Computed values

1. Sc2VPO8 [I-4m2], 3 GPa: LAK electron effective mass 1.69 electron masses
2. Fr4K2ICl5 [P-3m1], at 6 GPa: HSEsol calculated smallest direct gap 4.112 eV